Computed values

Cu2CdHfSe2Te2 in Fmm2, (001) biaxial strain, ε = +1% by DFT-r2SCAN => longest center-to-vertex distance in the Hf coordination polyhedron 2.741 Å, lattice strain perpendicular to the (001) planes -1.354 %
ordered PbGe0.75Sn0.25 in Cm by DFT-r2SCAN => ΔH_f 0.28 eV per atom
Cd4Zn2SeS3Te2 in C2 by Stillinger-Weber (force field) => Hill shear modulus 30.95 GPa, polycrystalline Young's modulus (Hill) 79.53 GPa, ω_max(Γ) of the simulation cell 417.6 1/cm, formation energy referenced to the Imm2 phases of Cd2ZnS2Te and Cd2ZnSe2Te -0.633 meV/atom, Poisson's ratio ν_H in the Hill approximation 0.285, longitudinal acoustic velocity (polycrystalline average) 4.402 km/s
Cd2Pb2SeS3 in C2, on the lattice of Cd2Hg2SeS3 by PET-MAD-S 1.6 (machine-learned potential) => lowest optical-branch frequency at the BZ center (negative for an imaginary mode) -44.92 1/cm
Sr4Zr3PbO12 in P-1 by SevenNet-0 (machine-learned potential) => speed of sound (shear waves, polycrystal) 3.464 km/s, θ_D^el 470.8 K
La2CuC in Immm by MACE-MPA-0 (machine-learned potential) => Hill shear modulus 18.16 GPa, polycrystalline Young's modulus (Hill) 47.94 GPa, Poisson's ratio ν_H in the Hill approximation 0.320, longitudinal acoustic velocity (polycrystalline average) 3.438 km/s, speed of sound (shear waves, polycrystal) 1.770 km/s, θ_D^el 201.0 K
ordered In0.8Al0.2P0.8Sb0.2 in R3m by LAK => direction-averaged hole mass m_h (harmonic mean) 0.268 m₀
SrMgIn2 in Fm-3m by DFT-PBEsol => ΔH_f -0.32 eV per atom
ZrTa2Rh9 in P-3m1 by PET-OMat-S (machine-learned potential) => volume 15.0 Å^3/atom
ZrV2Al2 in P4/mbm by DFT-HSE06 => volume 15.9 Å^3/atom
CaN2Cl2 in C2/m, +2.4% biaxial (001) strain at constant perpendicular cell length by G0W0+BSE (remark: doubtful: the result may have an error that comes from the set-up or the analysis) => E_B of the lowest-lying direct exciton 3.870 eV
ordered Ba0.5Sr0.5AgP in P-3m1, -3.6% biaxial (0001) strain at constant perpendicular cell length by DFT-PBEsol => lowest optical-branch frequency at the BZ center (negative for an imaginary mode) 86.72 1/cm